Simulation summary

[r2SCAN] C-type Y2O3, H_i-F_O, charge 0, atom: Y with 1 H at 2.18 Å, 5 O at 2.22 to 2.36 Å and 1 F at 2.55 Å, 2.2 Å from the defect: ground-state q_Bader(Y) = 2.18 e, shift in the QTAIM atomic charge of Y from its value in the defect-free crystal = -0.02 e
[r2SCAN] Y atom dissolved interstitially in amorphous SiO2, q = +1 e, averaged over the simulation cells (remark: a learned potential made the glass): Bader charge on the yttrium (Y) atom before migration = 2.28 e, total magnetization at the starting point of the migration path = 0 μB, nearest-neighbour distance of Y in the initial state of migration = 2.02 Å, E_strain(IS) of the amorphous host, migration = 9.60 eV
[r2SCAN] an extra Y atom in amorphous TaN, relaxed from the largest voids, mean over sites (remark: a learned potential made the glass): q_Bader(Y) at the energy minimum = 1.81 e, volume of the Bader basin of Y at its resting site = 12.7 Å3, magnetic moment of Y at its equilibrium site = 0.0 μB, nearest-neighbour distance from Y at its equilibrium position = 2.26 Å